compound  system  method  remark  oxygen-17 quadrupolar coupling C_Q [MHz]
amorphous InGaZnO4 of low density (5.53 g/cm³)  O atom (bonded to 1 In, 1 Ga and 1 Zn at 1.83 to 2.16 Å), defect-free, quenched sample 7  r2SCAN with semicore states  such values missed their lab check; a learned potential made the glass  3.99